Computed values

- aqueous [Cu(CH4N2O)(H2O)5]²⁺ ion, octahedral, doublet, ligand bound by 1 carbonyl O; ligand, in any protonation state: urea: B3LYP-D4/C-PCM with no outer waters length of the O–H bond to the most positive H atom 0.973 Å, zero-point energy 489.2 kJ/mol, Cu coordination number 6
- uncharged aqueous species [Co(NO3)(OH)(H2O)4], octahedral, quartet, ligand bound by 1 O; ligand, in any protonation state: nitrate: B3LYP-D4/C-PCM with no outer waters length of the O–H bond to the most positive H atom 0.971 Å, zero-point energy 329.5 kJ/mol, Co coordination number 6
- [Cu(C3H5O3)(H2O)4]⁺ cation in water, octahedral, doublet, ligand bound by 1 alcohol OH and 1 carboxyl O, protonated at coordinated alcohol O; ligand, in any protonation state: L-lactate: B3LYP-D4/C-PCM with no outer waters length of the O–H bond to the most positive H atom 0.973 Å, zero-point energy 476.7 kJ/mol, Cu coordination number 6
- aqueous [Cr(C6H5N3)(H2O)5]³⁺ ion, octahedral, quartet, ligand bound by 1 ring N, protonated at ring N; ligand, in any protonation state: benzotriazole: B3LYP-D4/C-PCM with no outer waters length of the O–H bond to the most positive H atom 0.975 Å, zero-point energy 622.2 kJ/mol, Cr coordination number 6